Simulation summary

Crystal & Case & Theory & Remark & Result \\
\hline
MoCp2 adsorbed on Mo(110) & - & r²SCAN+rVV10//rev-vdW-DF2 & the same calculation in rev-vdW-DF2 missed its lab check & formation energy (against Mo(s), CH4(g) and H2(g)) 9.38 eV \\
OOH adsorbed on the Ru (0001) facet & - & rev-vdW-DF2 & this method missed its lab check; a bond is so stretched that an adsorbate may be little more than its pieces; some starts fell apart, so it may be short-lived & formation energy (against H2O(g) and H2(g)) 2.63 eV \\
N on O's site in amorphous InGaZnO4 & at an O site originally bonded to Ga at 1.89 Å, Zn at 2.07 Å, In at 2.13 Å, Zn at 2.15 Å, Fermi level at the conduction band minimum, against ½N2 and ½O2 & r²SCAN & a learned potential made the glass; not checked against measurements, and a related check on crystals missed; a single hole may be bound too weakly; one site in one model & formation energy (charge 0) 4.55 eV \\